Calculated properties

Within PBE0-D3(BJ) on r2SCAN+rVV10 geometries, the reaction Si-Si + NH3 → Si-NH2 + H-Si of one molecule with one Si-Si bond in amorphous Si$_{44}$O$_{66}$ (SiOₓ, x = 1.5) (at one 2.36 Å bond picked for a low product, with the attacked Si bonded to 2 O and 2 Si, and the leaving Si to 2 O and 2 Si at angles of 97°, 115° and 117° to the bond) (remark: not checked against measurements; the glass is a bond-switching model) is found to have an energy of the pre-reaction complex relative to the gas-phase molecule and the bare glass of -0.68 eV.
Within r2SCAN+rVV10, the reaction Si-O + H2O → Si-OH + H-O of one molecule with one Si-O bond in a-Al$_{2}$SiO$_{5}$ (single site picked for low TS energy, d(Si–O) = 1.61 Å, attacked Si coordination 4 O, leaving O coordination 1 Si + 1 Al, ∠Si–O–Al = 122°) (remark: not checked against measurements; a learned potential made the glass; other bonds change too; the search is unsure in glasses with a metal) is found to have an energy of the pre-reaction complex relative to the gas-phase molecule and the bare glass of -0.77 eV.
The reaction Si-O + NH3 → Si-NH2 + H-O of one molecule with one Si-O bond in borophosphosilicate glass with three B and two P to 14 Si (modelled as Si28B6P4O75) (at one 1.61 Å bond picked as typical, with the attacked Si bonded to 4 O, and the leaving O to 2 Si at an angle of 150° to the bond) was studied in rev-vdW-DF2 on r2SCAN+rVV10 geometries (remark: not checked against measurements; the glass is a bond-switching model; other bonds change too), where its energy of the pre-reaction complex relative to the gas-phase molecule and the bare glass equals -0.28 eV.
The reaction P-O + NH3 → P-NH2 + H-O of one molecule with one P-O bond in amorphous phosphosilicate with a 1:8 phosphorus-to-silicon atom ratio (represented by Si$_{32}$P$_{4}$O$_{74}$) (for cleavage of one 1.58 Å bond chosen for its low final-state energy, with attack on P bound to 4 O and the leaving O bridging 1 P and 1 Si at 147°) was studied in r2SCAN+rVV10 (remark: not checked against measurements; the glass is a bond-switching model; other bonds change too), where its energy of the pre-reaction complex relative to the gas-phase molecule and the bare glass equals -0.52 eV.